DFT results

| Crystal | Symmetry | Case | Theory | Remark | Result | measured |
|---|---|---|---|---|---|---|
| chalcopyrite copper aluminium disulphide | - | - | HSE06 | - | calculated widest band gap in the vicinity of the Fermi level 3.160 eV; calculated highest occupied to lowest unoccupied eigenvalue gap 3.160 eV | band gap 3.5 eV (chalcopyrite, 298 K) |
| quartz (silicon(IV) oxide) | P3221, #154 | - | B1WC | - | calculated widest band gap in the vicinity of the Fermi level 7.459 eV; calculated highest occupied to lowest unoccupied eigenvalue gap 7.459 eV | band gap 9.0 eV (quartz, approximate) |
| BeZnTe2 | Cm | neutral Te vacancy (site 3 of 4), 32-atom cell | HSE06 | - | calculated widest band gap in the vicinity of the Fermi level 2.430 eV; calculated highest occupied to lowest unoccupied eigenvalue gap 2.430 eV | - |
| eldfellite (FeNaS2O8) | - | - | HSE06 | not the ground state | calculated widest band gap in the vicinity of the Fermi level 3.342 eV; calculated highest occupied to lowest unoccupied eigenvalue gap 3.342 eV; maximum site-projected spin moment 4.218 μB | - |
| VHfO4 | P2/c, #13 | - | SCAN0 | doubtful | calculated widest band gap in the vicinity of the Fermi level 3.756 eV | - |
| Cd2SSe | R3m, #160 | - | PBEsol | - | calculated widest band gap in the vicinity of the Fermi level 0.539 eV; calculated highest occupied to lowest unoccupied eigenvalue gap 0.539 eV | - |
| GaIn2Sc2N5 | Immm, #71 | neutral fluorine in an interstitial position (F_i), 30 atoms/cell | HSE06 | - | calculated widest band gap in the vicinity of the Fermi level 1.184 eV; calculated highest occupied to lowest unoccupied eigenvalue gap 0.000 eV | - |
| Al2NP | Pmn21, #31 | neutral hydrogen in an interstitial position (H_i), 32 atoms/cell | DSH | doubtful | calculated widest band gap in the vicinity of the Fermi level 0.594 eV; total magnetic moment per cell 0.500 μB; maximum site-projected spin moment 0.111 μB | - |